{"formula": "Ni₅Zr₃YSb₅", "sg": "P1, #1", "xc": "DFT-r2SCAN", "E_form [eV/atom]": -0.8}
{"formula": "Ba2Pb2Ti3GeO12", "sg": "R3m", "xc": "r²SCANh", "total magnetic moment per atom [μB per atom]": 0.0}
{"formula": "Ti₄Sc₂O₁₁", "sg": "C2/c, #15", "xc": "r²SCAN with the gap of HSE06, with independent particles", "extinction coefficient κ of the film at a wavelength of 365 nm": 0.00, "Re(ñ) of the film at 365 nm": 2.59}
{"formula": "NbRuB", "sg": "Pmma", "xc": "DFT-r2SCAN", "modulus of rigidity [GPa]": 146, "Young's modulus [GPa]": 374}
{"formula": "Bi₃S₄Cl", "sg": "P2₁/m, #11", "case": "start: r²SCAN", "xc": "G₀W₀@r²SCAN", "lowest direct r2SCAN+G0W0 bandgap [eV]": 2.27, "energy difference between the lowest direct and fundamental quasiparticle gaps (G₀W₀, r²SCAN starting point) [eV]": 0.00}
{"formula": "SnAu₂Tb₂", "sg": "P4/mbm, #127", "xc": "r²SCAN, from the optical spectrum", "ωp,intra [eV]": 4.34}
{"formula": "Be₃CoV₃B₂", "sg": "P6̄2m, #189", "case": "(101̄0) slab, NM calculation", "xc": "DFT-r2SCAN", "specific surface energy [J/m²]": 3.2}
{"formula": "BeBaK₂I₆", "sg": "Cmc2₁, #36", "xc": "DFT-HSE06", "calculated VBM–CBM gap [eV]": 4.6}
{"formula": "Ca2Mo3O8", "sg": "P63mc", "case": "(10-12) surface", "xc": "DFT-r2SCAN", "remark": "may be polar", "specific surface energy [J/m²]": 1.2}
{"formula": "Ca3LaTi4N8", "sg": "Cmm2", "case": "(201) surface", "xc": "DFT-r2SCAN", "specific surface energy [J/m²]": 1.4}
{"formula": "Tm2BiO2", "sg": "I4/mmm", "case": "(105) surface", "xc": "DFT-r2SCAN", "specific surface energy [J/m²]": 1.1}
{"formula": "CrInS₃", "sg": "R3c, #161", "xc": "DFT-r2SCAN", "remark": "the magnetic order is undecided", "largest local moment [μB]": 2.77, "magnetic polarization J [T]": 0.36, "lowest energy among non-FM spin configurations, referenced to FM [meV per magnetic atom]": 1}